First-principles data

1. a-InGaZnO (In:Ga:Zn = 1:1:2), O atom (bonded to 1 Ga and 2 Zn at 1.84 to 1.93 Å) (the higher in coupling of 2 such), defect-free, quenched sample 5: r2SCAN with semicore states (remark: such values missed their lab check; a learned potential made the glass) quadrupole coupling C_Q of ¹⁷O 4.40 MHz
2. Ni (space group Fm-3m), H trapped at a vacancy, ferromagnetic, H next to 5 Ni: PBEsol on rescaled RPBE geometries binding energy of interstitial H to the vacancy (positive if they attract, without zero-point energy) 0.27 eV, binding energy of interstitial H to the vacancy (positive if they attract, with zero-point energy from RPBE) 0.28 eV
3. gas-phase dissociation MoMe(CO)⁻ → Mo(CO)⁻ + CH3: ωB97M-V//ωB97X-D3(BJ) (remark: not checked against measurements; a ground state's spin is unsure; spin-contaminated) dissociation energy at 0 K 2.64 eV
4. isolated system of one neutral germanium atom and one neutral selenium atom, lowest electronic state found, head-on collision, by centre-of-mass energy: scalar-relativistic ωB97M-V (remark: not checked against measurements) distance of closest approach (at 1 eV) 1.644 Å, distance of closest approach (at 3 eV) 1.593 Å, distance of closest approach (at 10 eV) 1.471 Å, distance of closest approach (at 30 eV) 1.286 Å, distance of closest approach (at 100 eV) 1.030 Å, distance of closest approach (at 300 eV) 0.809 Å
5. 3-layer stack of InSe in AbbA CaaC AbbA stacking, sites lettered from the bottom, anions in capitals, doped by two symmetric gates, carriers at 300 K, atoms held fixed: rev-vdW-DF2 with spin-orbit coupling (remark: not checked against measurements) share of the carriers on layer 1 from the bottom with 0.3×10¹³ holes per cm² 0.27, share of the carriers on layer 2 from the bottom with 0.3×10¹³ holes per cm² 0.47, share of the carriers on layer 3 from the bottom with 0.3×10¹³ holes per cm² 0.27, share of the carriers on layer 1 from the bottom with 0.3×10¹³ electrons per cm² 0.33, share of the carriers on layer 2 from the bottom with 0.3×10¹³ electrons per cm² 0.34, share of the carriers on layer 3 from the bottom with 0.3×10¹³ electrons per cm² 0.33
6. hydroxylated alpha-phase Al<sub>2</sub>O<sub>3</sub> (0001) with 15.3 × 10¹⁴ bridging OH groups per cm², C atom (in C8H11O2Si; bonded to 2 C and Si) of the adsorbed product of the step O-H* + SiPh(OMe)3 → O-SiPh(OMe)2* + MeOH, coverage 0.73 per nm²: r2SCAN+rVV10 (remark: the product may have lower forms) bond length C-C 1.40 Å, bond length C-Si 1.87 Å, height above the adsorbate-free surface's top heavy atom 2.6 Å
7. Ru(C<sub>4</sub>H<sub>6</sub>)⁺ formation via neutral loss of CO from Ru(C<sub>4</sub>H<sub>6</sub>)(CO)⁺ in the gas phase, ligand: butadiene: ωB97M-V//ωB97X-D3(BJ) (remark: not checked against measurements) dissociation energy at 0 K 1.47 eV
8. gas-phase reaction GeMe3(NMe2) → GeMe3 + NMe2: a collision-limit estimate on CCSD(T)//PBE0-D3(BJ) (remark: not checked against measurements) log10 of an upper bound on the high-pressure rate constant in s⁻¹ (200 °C) -16.3, log10 of an upper bound on the high-pressure rate constant in s⁻¹ (300 °C) -10.1, log10 of an upper bound on the high-pressure rate constant in s⁻¹ (400 °C) -5.7
9. a-Ta<sub>2</sub>O<sub>5</sub>, reaction Ta-O + HF → Ta-F + H-O of one molecule with one Ta-O bond, at one 2.07 Å bond picked as typical, with the attacked Ta bonded to 6 O, and the leaving O to 3 Ta at angles of 106° and 106° to the bond: r2SCAN+rVV10 (remark: not checked against measurements; a learned potential made the glass; the search is unsure in glasses with a metal) energy of the molecule beside the bond before it reacts (relative to the free gas and the empty glass) -0.29 eV
10. wurtzite aluminum nitride (space group P6<sub>3</sub>mc, no. 186), Al on the N site (AlN), charge +3, spin 1/2, about C1 symmetry, nucleus: Al with 4 N at 1.84 to 1.90 Å, 4.57 Å from the atom with the most spin: r2SCAN on HSE06 geometries (remark: this charge is never the stable one; the isotropic part lacks core polarization) isotropic ²⁷Al hyperfine coupling a 18.2 MHz, axial ²⁷Al hyperfine coupling b (A∥ = a + 2b) 1.48 MHz
11. free-standing cubic (P-43m) HfO<sub>2</sub>(111) slab with 5 cation layers, with 1 HF taken up on each face per 44 Å² cell: PBEsol on r2SCAN+rVV10 geometries (remark: not checked against measurements; the film left that phase as it relaxed, and what it became depends on the search; sensitive to the arrangement of H) magnitude of the difference between its faces' vacuum levels 0.00 eV
12. ZB gallium arsenide, As-site vacancy (VAs), net spin 0 μB at charge +1 and 1 μB at charge 0: HISS (remark: one charge is never the lowest (negative U); this method missed its lab check) transition level above valence band (+1/0) 1.15 eV, transition level below conduction band (+1/0) 0.56 eV
13. polar orthorhombic HfO<sub>2</sub> (space group 29) with cation-site Sr at 3.12% and compensating O vacancies on 1.56% of the O sublattice, stress-free, one quasi-random Hf31SrO63 cell: r2SCAN+rVV10 (remark: not checked against measurements) mean optical permittivity 4.68
14. Mo(110), with half a layer of O in threefold hollows (2×1), N atom (bonded to 5 Mo of the surface) of reacted NF3 (split into N (on Mo) and 3 × F (on Mo)), coverage 0.89 per nm²: RPBE ΔSCF on r2SCAN+rVV10 geometries (remark: not checked against measurements; other products may be lower) core-level N 1s binding-energy shift (relative to N bonded to 3 F in gaseous NF3, after adding the adsorbate-free surface's work function) -11.55 eV
15. amorphous InGaZnO4, In atom (neighbours O at 2.05, 2.12, 2.16, 2.29 and 2.44 Å; nearest metal Ga at 2.98 Å; 2.03 Å from the defect) with the most spin in its sphere at an O vacancy (charge +1; the missing O was bonded to 2 In and 2 Ga; nearest metals In at 2.0 Å, Ga at 2.1 Å, Ga at 2.3 Å, In at 2.6 Å and Zn at 2.9 Å): LAK on r2SCAN geometries (remark: a learned potential made the glass; it may ionize in a larger cell; this form is never the stable one in HSE06) net s spin on the atom (in its PAW sphere) 0.060 electrons, net p spin on the atom (in its PAW sphere) 0.047 electrons, net d spin on the atom (in its PAW sphere) 0.009 electrons
16. c-silicon, Al-vacancy complex (AlSi–VSi), charge -1, spin 1, about D3d symmetry, nucleus: Si with 4 Si at 2.34 to 2.36 Å, 2.35 Å from the atom with the most spin, mean of 12 alike: HSE06 (remark: the ground state is unsure; the isotropic part lacks core polarization) isotropic ²⁹Si hyperfine coupling a -1.12 MHz, axial ²⁹Si hyperfine coupling b (A∥ = a + 2b) -1.28 MHz
17. clean (0001) surface of ruthenium, tricarbonyl(1,3-cyclohexadiene)ruthenium adsorbed on a full inhibitor layer of bis(dimethylamino)dimethylsilane (bound by SiMe2(NMe2)2 → SiC6H17N2* + ½ H2; 1.9 per nm²), 1.57 nm² cell: rev-vdW-DF2//r2SCAN+rVV10 (remark: not checked against measurements; it binds more strongly between the inhibitors) molecular adsorption energy (negative if bound) -0.49 eV
18. amorphous WO3 with 4.1 OH per nm² (a model of tungsten's native oxide), carrying the product of O-H* + Ru(EtCp)2 → O-Ru(EtCp)* + EtCpH, reaction Ru(EtCp)* + H2 → RuH(EtCp)* + H* (with that H on an atom that held the fragment), 1.46 nm² cell, gas at 10 Pa: transition-state theory on optB88-vdW//r2SCAN+rVV10 (remark: not checked against measurements; may be too low, as electrons probably enter the slab's coarsely sampled conduction band; one patch of a glass that a learned potential made; the product can fall back, so it assumes a further step that takes 1 s) log10 of the net rate per site in s⁻¹, ignoring competing reactions (150 °C) -16.5, log10 of the net rate per site in s⁻¹, ignoring competing reactions (250 °C) -15.4, log10 of the net rate per site in s⁻¹, ignoring competing reactions (350 °C) -14.6, log10 of the net rate per site in s⁻¹, ignoring competing reactions (450 °C) -14.0
19. ZrO<sub>2</sub> with the monoclinic P21/c structure, Ca acceptors on 3.12% of the cation sublattice, O-site vacancies (1.56%) providing charge compensation, stress-free, one quasi-random Zr31CaO63 cell: LDA (remark: not checked against measurements) shortest edge of the pseudocubic cell 5.098 Å, middle edge of the pseudocubic cell 5.182 Å, longest edge of the pseudocubic cell 5.254 Å
20. InP (F-43m) with Mg on 3.7% of the In sites (7.3×10²⁰ cm⁻³), periodic array of neutral dopants, at the undoped r2SCAN+rVV10 lattice, no spin-orbit coupling: LAK on r2SCAN geometries (remark: the same calculation in HSE06 missed its lab check) rise of the absorption edge (undoped host with as many holes in rigid bands) 0.347 eV, optical effective mass (undoped host with as many holes in rigid bands) 0.555 m_e, unscreened plasma energy (undoped host with as many holes in rigid bands) 1.34 eV
21. Si-H-terminated α-cristobalite SiO<sub>2</sub>(101) (4.9 groups/nm²), reaction Si-H* + MoOCl4 → Si-Cl* + MoHOCl3, 1.63 nm² cell: ωB97M-V//r2SCAN+rVV10 (remark: not checked against measurements) reaction energy (from the separated reactants to the adsorbed products) -1.01 eV, reaction energy (from the separated reactants to the separated products) -0.63 eV, desorption energy of the gaseous product 0.38 eV
22. O vacancy near the amorphous HfO<sub>2</sub>/amorphous InGaZnO<sub>4</sub> interface, 4.0 Å into the amorphous InGaZnO4 from interface 1, at a site bonded to 3 Ga: HSE06 (remark: one site in one model) net spin moment (charge state +2) 0.00 μB, shortest distance across the vacancy, Ga-Ga (charge state +2) 3.27 Å
23. N occupying the oxygen site in a-In<sub>2</sub>O<sub>3</sub>, at an O site originally bonded to In at 2.02 Å, In at 2.10 Å, In at 2.16 Å: HSE06 (remark: a learned potential made the glass; not checked against measurements, and a related check on crystals missed; a single hole may be bound too weakly; one site in one model) transition level below conduction band (+1/0) 0.48 eV, transition level below conduction band (0/-1) -0.12 eV, transition level above valence band (+1/0) 1.65 eV, transition level above valence band (0/-1) 2.25 eV
24. CH<sub>3</sub>C(O)CHCCH<sub>2</sub>* decomposition to CH<sub>3</sub>CO* + CH<sub>2</sub>CCH* on an Si-terminated IrSi(011) slab with axes labelled so that b < a < c: RPBE//rev-vdW-DF2 activation barrier from the adsorbed reactant 1.06 eV, energy of the transition state relative to the gas-phase reactant -0.48 eV